Q: What does GGA-PBEsol give for Hf0.5Zr0.5O2 + 3.12 at.% Sr (cation basis), orthorhombic Pbca, antipolar, with 1.56% of O sites empty to balance the dopant charge (lattice-matched to the polar phase's (001) plane under +3% biaxial strain, own minimum-energy orientation, cation disorder from a single Zr16Hf15SrO63 SQS) (remark: not checked against measurements)?
A: The pseudocubic lattice parameter, shortest axis is 4.901 Å, the intermediate-length cell edge in the pseudocubic setting is 5.191 Å and the longest pseudocubic lattice constant is 5.410 Å.

Q: What does r2SCAN+rVV10 give for Pca2₁ ZrO2 with 3.12% Be on cation sites, compensated by vacancies on 1.56% of O sites (lattice-matched to the polar phase's (001) plane under 0% biaxial strain, own minimum-energy orientation, cation disorder from a single Zr31BeO63 SQS) (remark: not checked against measurements)?
A: The pseudocubic lattice parameter, shortest axis is 5.076 Å, the intermediate-length cell edge in the pseudocubic setting is 5.077 Å and the longest pseudocubic lattice constant is 5.270 Å.

Task: estimate the r2SCAN+rVV10 result for polar orthorhombic (Pca21) HfO2 with Sc on 6.25% of the cation sites and compensating vacancies on 1.56% of the O sites (clamped to the polar phase's (111) plane at 0% biaxial strain, in its own lowest orientation, one quasi-random Hf30Sc2O63 cell) (remark: not checked against measurements).
Answer: pseudocubic lattice parameter, shortest axis 5.025 Å, intermediate-length cell edge in the pseudocubic setting 5.054 Å and longest pseudocubic lattice constant 5.222 Å

Q: What does r2SCAN meta-GGA give for orthorhombic antipolar HfO2 (space group No. 61, Pbca) containing magnesium on 3.12% and tungsten on 3.12% of its cation sites (stress-free, Hf30MgWO64 SQS supercell, one configuration) (remark: not checked against measurements)?
A: The pseudocubic lattice parameter, shortest axis is 4.999 Å, the intermediate-length cell edge in the pseudocubic setting is 5.058 Å and the longest pseudocubic lattice constant is 5.219 Å.

Q: What does r2SCAN+rVV10 give for antipolar orthorhombic (Pbca) ZrO2 with Gd on 12.5% of the cation sites and F on 6.25% of the anion sites (stress-free, one quasi-random Zr28Gd4O60F4 cell) (remark: not checked against measurements)?
A: The pseudocubic lattice parameter, shortest axis is 5.094 Å, the intermediate-length cell edge in the pseudocubic setting is 5.149 Å and the longest pseudocubic lattice constant is 5.295 Å.

Task: estimate the r2SCAN meta-GGA result for cation-anion co-doped Hf0.5Zr0.5O2 (La on 3.12% of metal sites, F on 1.56% of anion sites) in the antipolar orthorhombic Pbca phase (stress-free, Zr16Hf15LaO63F SQS supercell, one configuration) (remark: not checked against measurements).
Answer: pseudocubic lattice parameter, shortest axis 5.052 Å, intermediate-length cell edge in the pseudocubic setting 5.105 Å and longest pseudocubic lattice constant 5.263 Å

Q: What does GGA-PBEsol give for HfO2 + 12.5 at.% Pr (cation basis), orthorhombic Pbca, antipolar, with 3.12% of O sites empty to balance the dopant charge (stress-free, Hf28Pr4O62 SQS supercell, one configuration) (remark: not checked against measurements)?
A: The pseudocubic lattice parameter, shortest axis is 5.076 Å, the intermediate-length cell edge in the pseudocubic setting is 5.137 Å and the longest pseudocubic lattice constant is 5.235 Å.

Task: estimate the r2SCAN+rVV10 result for Hf0.5Zr0.5O2 in the tetragonal P42/nmc structure with Ag replacing 6.25% of the cations, charge-balanced by vacancies on 4.69% of the O sites (stress-free, Hf15Zr15Ag2O61 SQS supercell, one configuration) (remark: not checked against measurements; the tetragonal cell is distorted, and is tetragonal only on average).
Answer: pseudocubic lattice parameter, shortest axis 5.101 Å, intermediate-length cell edge in the pseudocubic setting 5.101 Å and longest pseudocubic lattice constant 5.156 Å